Calculated properties

## CaMgZn in P2_1/c
r2SCAN results
ratio of absorption cross-section to particle volume for a small sphere suspended in water at wavelengths of 400 to 700 nm: 27 μm²/μm³
ratio of absorption cross-section to particle volume for a small sphere suspended in water at wavelengths of 700 to 1350 nm: 3.1 μm²/μm³

## Ba2BiSbS5 in Cmc21
r2SCAN+rVV10 results
modulus of the antimony nuclear quadrupole coupling e²Qq/h: 93.0 MHz
highest-frequency Sb NQR line: 24.8 MHz

## MnGa2I6Cl2 in C2/m
r2SCAN+U+rVV10 results
Néel temperature: 1.2 K
mean-field critical temperature: 1.9 K
paramagnetic Curie temperature θ_p: -1.9 K
magnon bandwidth: 0.20 meV
maximum magnon velocity: 0.15 km s⁻¹
lowest magnon velocity: 0.09 km s⁻¹

## LaZn2Al5 in Immm
r2SCAN results
ratio of absorption cross-section to particle volume for a small sphere suspended in water at wavelengths of 400 to 700 nm: 9.1 μm²/μm³
ratio of absorption cross-section to particle volume for a small sphere suspended in water at wavelengths of 700 to 1350 nm: 3.2 μm²/μm³